HSE06 run on BaCoPtP₂ in I4̄m2, fixed BaCoNiP₂ cell finished: density of states within about 0.2 eV of the Fermi level = 0.450 states/eV per atom, spin polarisation near the Fermi level = 5.86 %, largest spin moment on one atom = 1.759 μB
LDA run on Ti₆P in P3̄1m finished: density of states within about 0.2 eV of the Fermi level = 0.704 states/eV per atom
PBEsol run on HfNb₂ in P6̄m2 finished: density of states within about 0.2 eV of the Fermi level = 1.201 states/eV per atom, mean Fermi velocity = 3.275 10⁵ m/s, elastic constant C11 = 218.4 GPa, elastic constant C12 = 128.4 GPa, elastic constant C13 = 95.21 GPa, elastic constant C33 = 288.7 GPa
WC run on V2W2CN in I-4m2, on the lattice of Ti2W2CN finished: density of states within about 0.2 eV of the Fermi level = 0.692 states/eV per atom